Calculated properties

hydroxylated α-cristobalite SiO2(101) (single silanols, 4.9 OH/nm²), band of the skeletal bend at N bonded to two C and Mo (mixed with the skeletal bend at Mo bonded to three N and O; torsion of CH3 bonded to N; one mode per cell) at the reacting site after the step O-H* + Mo(NMe2)4 → O-Mo(NMe2)3* + HNMe2, cell area 1.6 nm² by r²SCAN+rVV10 (remark: not checked against measurements; the product may have lower forms; less sure, as it couples to atoms that were held) -> infrared intensity (per cell, field normal to the surface) 3.3 km/mol